HSE06 + transition-state theory with r2SCAN prefactors gives hydrogen interstitial defect in a-In-Ti-O, In/Ti = 5/1 (155-atom supercell, sample 2) (remark: a learned potential made the glass; the activation energy is too high, to judge by measurements on In-Ga-Zn oxides) an activation energy of the defect's diffusivity at charge +1, 100 to 400 °C of 1.51 eV and a common logarithm of the pre-exponential diffusion constant D₀ in cm² s⁻¹, charge state +1, 100 to 400 °C of -0.3.
r2SCAN + transition-state theory gives interstitial H in amorphous In-Si-Zn oxide (In:Si:Zn = 3:1:2) (145-atom sample no. 2) (remark: a learned potential made the glass; the activation energy is too high, to judge by measurements on In-Ga-Zn oxides) an activation energy of the defect's diffusivity at charge +1, 100 to 400 °C of 1.20 eV and a common logarithm of the pre-exponential diffusion constant D₀ in cm² s⁻¹, charge state +1, 100 to 400 °C of -2.0.
HSE06 (relaxed in HSE06) + transition-state theory with r2SCAN prefactors predicts that interstitial H in amorphous SnO2 (mean over samples) (remark: a learned potential made the glass; the activation energy is too high, to judge by measurements on In-Ga-Zn oxides) has an activation energy of the defect's diffusivity at charge +1, 100 to 400 °C of 1.26 eV.
DD-PBE0 + transition-state theory with r2SCAN prefactors gives hydrogen interstitial (H_i) in a-In-Ga-Zn-O with In:Ga:Zn = 1:2:1 (171-atom supercell, sample 6) (remark: a learned potential made the glass; the activation energy is too high, to judge by measurements) an activation energy of the defect's diffusivity at charge +1, 100 to 400 °C of 0.85 eV and a common logarithm of the pre-exponential diffusion constant D₀ in cm² s⁻¹, charge state +1, 100 to 400 °C of -2.7.
HSE06 + transition-state theory with r2SCAN prefactors predicts that interstitial H in amorphous Ga-Zn oxide (Ga:Zn = 1:2) (156-atom sample no. 6) (remark: a learned potential made the glass; the activation energy is too high, to judge by measurements) has an activation energy of the defect's diffusivity at charge +1, 100 to 400 °C of 1.03 eV and a common logarithm of the pre-exponential diffusion constant D₀ in cm² s⁻¹, charge state +1, 100 to 400 °C of -1.4.